DFT results

Task: estimate the HSE06 result for a defect pair of F substituting for O and F substituting for O (F_O–F_O) in HfO2 (hafnia) (#29) (charge +1, spin 1/2, on the O site with 3 Hf at a mean 2.10 Å and the O site with 3 Hf at a mean 2.10 Å, about C1 symmetry, nucleus: Hf with 7 O at 2.06 to 2.23 Å, 3.33 Å from the atom with the most spin) (remark: hardly checked against measurements for such a metal; this charge is never the stable one; the electron may be partly the host's own; the orbital term is left out, and may be large; the isotropic part lacks core polarization).
Answer: ¹⁷⁷Hf HFC principal value Aii (lowest in magnitude) -5.92 MHz, intermediate-magnitude principal value of the ¹⁷⁷Hf hyperfine tensor -11.4 MHz and ¹⁷⁷Hf HFC principal value Aii (greatest in magnitude) -12.2 MHz